Calculated properties

[GGA-PBEsol] GaAl3As3Sb (Ima2): a-axis length = 8.197 angstrom, cell parameter along the b axis = 8.204 angstrom, c-axis lattice parameter = 11.61 angstrom, ρ = 4.231 g cm⁻³, average nearest-neighbor distance = 2.485 angstrom
[GGA-PBEsol] Al4PAs2Sb (R3m): a-axis length = 4.061 angstrom, c-axis lattice parameter = 39.94 angstrom, ρ = 3.585 g cm⁻³, average nearest-neighbor distance = 2.451 angstrom
[GGA-PBEsol] zincblende HgTe: a-axis length = 6.510 angstrom, ρ = 7.900 g cm⁻³, average nearest-neighbor distance = 2.819 angstrom; vs experiment: a = 6.462 Å (zincblende, 298 K), density = 8.079 g/cm³ (single crystal, 290 K)
[GGA-PBE] Ba2ZrTiO6 (Fm-3m): a-axis length = 8.261 angstrom, ρ = 6.006 g cm⁻³, average nearest-neighbor distance = 2.202 angstrom, shortest bond length from Ti to its first coordination sphere = 2.008 angstrom, longest Ti bond length in the first coordination shell = 2.008 angstrom
[GGA-PBE] HfTa2NbC4 (Cmmm), -3% uniaxial strain along [100]: a-axis length = 6.198 angstrom, cell parameter along the b axis = 9.066 angstrom, c-axis lattice parameter = 3.225 angstrom, ρ = 12.49 g cm⁻³, average nearest-neighbor distance = 2.232 angstrom, shortest bond length from Hf to its first coordination sphere = 2.254 angstrom
[GGA-PBE] FeNi2 (Cmmm), (100)-plane biaxial strain: -0.75%: a-axis length = 3.566 angstrom, cell parameter along the b axis = 10.59 angstrom, c-axis lattice parameter = 3.531 angstrom, ρ = 8.631 g cm⁻³, average nearest-neighbor distance = 2.490 angstrom, shortest bond length from Fe to its first coordination sphere = 2.486 angstrom; vs experiment: unstrained FeNi2 (awaruite, Pm-3m): density = 8.1 g/cm³ (natural mineral, specific gravity, minor Co, S and SiO2)
[GGA-PBE] TiSnPt2S8 (C2/m): a-axis length = 11.87 angstrom, cell parameter along the b axis = 7.211 angstrom, c-axis lattice parameter = 7.235 angstrom, ρ = 5.210 g cm⁻³, average nearest-neighbor distance = 2.428 angstrom, conventional unit cell angle β = 123.2 °
[r²SCAN] HfWC2 (R-3m), (11-20)-plane biaxial strain: +1.2%: a-axis length = 3.189 angstrom, c-axis lattice parameter = 15.74 angstrom, ρ = 14.02 g cm⁻³, average nearest-neighbor distance = 2.228 angstrom, shortest bond length from W to its first coordination sphere = 2.210 angstrom, longest W bond length in the first coordination shell = 2.233 angstrom